1. bare Ru(0001), C atom (bonded to 3 H and C; one of 9 alike) of intact adsorbed Ta(NtBu)(NEt2)3, coverage 0.63 per nm²: r2SCAN ΔSCF on r2SCAN+rVV10 geometries (remark: not checked against measurements) initial-state part of the C 1s shift (relative to C bonded to 3 H and C in gaseous Ta(NtBu)(NEt2)3, a mean over 9 such atoms, after adding the adsorbate-free surface's work function) 1.96 eV
2. bare hexagonal La2O3(0001), C atom (bonded to O and Mo, and to La of the surface) of intact adsorbed Mo(CO)6, coverage 0.83 per nm²: r2SCAN ΔSCF on r2SCAN+rVV10 geometries (remark: not checked against measurements; a bond of the surface opens) initial-state part of the C 1s shift (relative to C bonded to O and Mo in gaseous hexacarbonylmolybdenum) -1.02 eV